With HSE06 on r²SCAN geometries, we obtain for a Zn atom (bonded to 5 O at 1.91 to 2.45 Å) in InGaZnO₄ quenched into the amorphous state at 3 K ps⁻¹ (sample 1, generated by quenching, no defect introduced) (remark: such values missed their lab check; a learned potential made the glass; the sign means little, as η is near 1) a C_Q (e²qQ/h) of ⁶⁷Zn of -19.3 MHz.